DFT results

| Formula | System | Method | Remark | Quadrupole coupling C_Q of ²H [MHz] | Field-gradient asymmetry η |
|---|---|---|---|---|---|
| a-In-Zn-O (cation ratio In:Zn = 1:3) | H atom (neighbours In at 1.81 Å (which has 4 O), In at 2.09 Å (4 O); nearest O at 2.38 and 2.59 Å) at an O vacancy holding one H (charge +1; as H on metal; the missing O was bonded to 3 In and 1 Zn; nearest metals In at 2.0 Å, In at 2.3 Å, Zn at 2.6 Å, In at 2.7 Å and In at 3.6 Å) | HSE06 on r2SCAN geometries | such values missed their lab check, which had only other elements; a learned potential made the glass | 0.044 | 0.57 |